## monoclinic MgMn2Rh2P4 in P21/m, monoclinic
r²SCAN results
ΔH_f: -0.64 eV/atom

## orthorhombic Ac2Fe2GeSi3 in Amm2, orthorhombic
r²SCAN results
maximum local moment m_max: 2.35 μ_B
saturation magnetization: 0.00 T
magnitude of the spin polarisation P at the Fermi energy: 0.00 %
min(E_non-FM) − E_FM: -26.3 meV per magnetic atom